PBEsol ΔSCF on HSE06 geometries predicts that an added O atom (bonded to 3 Ga at 1.88 to 1.89 Å; 1.1 Å into the GaN from the interface at the N face (000-1) of GaN) at an N dangling bond (backed by three Ga) with O in place of the N (charge 0; 1.1 Å into the GaN from the interface at the N face (000-1) of GaN) in a stack of SiO2/GaN system (polar GaN orientations) (remark: atoms' shifts narrowly missed their lab check; one small model of the interface; includes this model's interface dipole) has an O 1s CLS vs. mean BE inside defect-free a-SiO2 of -0.54 eV, an O 1s initial-state shift with respect to the average binding energy in the interior of the amorphous SiO2 without the defect of 1.09 eV and a final-state relaxation component of the oxygen 1s photoemission shift from the average line inside the amorphous SiO2 before the defect is introduced of -1.63 eV.